Calculated properties

r2SCAN+rVV10 gives Br4ClIZr2 in Amm2 (remark: doubtful: it includes the strain energy of another functional's geometry) an enthalpy of mixing ΔH_mix from the Cmcm end members ZrIBr2 and ZrClBr2 of -3.551 meV atom⁻¹.